Simulation summary

Ca2MoO5 (C2); AFQMC on cohesion (against r²SCAN); AFQMC correction to E_coh: -0.12 eV per atom